| Crystal | Space group | Functional | Remark | Mean distance from the Ge site to its first shell of neighbours [Å] |
|---|---|---|---|---|
| Ge1 N2 Zn1 | R3m | PBE+D3(BJ) | doubtful | 1.785 |